θ-Al2O3 [C2/m], F on O's site next to F on O's site, in its lowest form at each charge by DD-r2SCAN (remark: the pair may not be bound; not checked against measurements) -> transition level above valence band (+2/0) 6.64 eV, pressure coefficient of the transition level's height above the valence band (+2/0) 8 meV/GPa, pressure coefficient of the transition level's depth below the conduction band (+2/0) 37 meV/GPa